Calculations on a nanosheet of NiGa₂S₄ (P3̄m1) (2-layer slab) with r2SCAN+D3(BJ) (remark: not the ground state) yield a cleavage energy E_cl of 0.29 J/m2.
Calculations on the (11-20) surface of CaHfNP (R3m) (7.0 Å film) with rev-vdW-DF2 (remark: doubtful: it includes the strain energy of another functional's geometry) yield a surface energy per unit area of 1.23 J/m2.
With DFT-LDA, we obtain for a nanosheet of MnBi₂Te₄ (R3̄m) (2-layer slab) a largest atomic spin magnetic moment of 4.587 μB.
Calculations on 4H-NbSe2 (P-6m2) with MACE-MPA-0 (machine-learned potential) (remark: doubtful: it includes the strain energy of another functional's geometry) yield a formation energy from the elements of -0.83 eV atom⁻¹.
With GGA-PBEsol, we obtain for the (010) InSn surface (C2/m) (4.9 Å thick film) an electron work function of 4.19 eV.
With rVV10, we obtain for a neutral C interstitial in VSnTe4 (P2/m) (24-atom cell, from the pure elements) a ΔE_f of 2.81 eV.
Calculations on the (111) NiSi₂ surface (Fm3̄m) (12.4 Å thick film) with GGA-PBE (remark: doubtful: it includes the strain energy of another functional's geometry) yield a surface energy per unit area of 0.97 J/m2.
With PBE+D3(BJ), we obtain for a nanosheet of VSnS₄ (C2/m) (2-layer slab) an electron work function of 5.96 eV.